Simulation summary

Crystal	Symmetry	Case	Method	Solution energy of Y on the Ta site [eV]	Heat of solution of yttrium on the tantalum sublattice at the solubility limit [eV]	Relaxation volume of Y on the Ta site [Å^3]
C40 TaSi2	P6422	dilute Y solute	r2SCAN meta-GGA	0.31	2.24	11.5